Calculated properties

Pd2CuSn in Pmma by r²SCAN -> rigidity modulus 32 GPa, elastic modulus (E) 90 GPa
TlPd2Se3 in P-3m1, (0001) slab by the study of adsorption in HSE06 (starting from r²SCAN+rVV10's structures) -> O adsorption energy (HSE06) 2.52 eV, S adsorption energy (HSE06) 1.10 eV, HSE06 adsorption energy difference ΔE_O* − ΔE_S* 1.417 eV
Sr2ThO4 in Pbam, (010) surface by r²SCAN -> surface energy per unit area 0.88 J/m2
HfCuGe in Pnma, (013) slab by r²SCAN -> WF 4.25 eV
AgTa3O8 in Ibam by r²SCAN -> ε∞ (r2SCAN) 5.76
L12 Ag3Au, (111) slab by r²SCAN -> WF 4.53 eV
ordered Ga0.5Al0.5P in P-4m2, (112) slab by r²SCAN+rVV10 -> ionization potential 5.78 eV
Zr4SiC3 in P6_3/mmc, He interstitial by r²SCAN -> excess volume of the cell with one added He atom over the pristine cell 6.6 Å3, ΔM_tot of the cell on adding one He atom 0.00 Bohr magnetons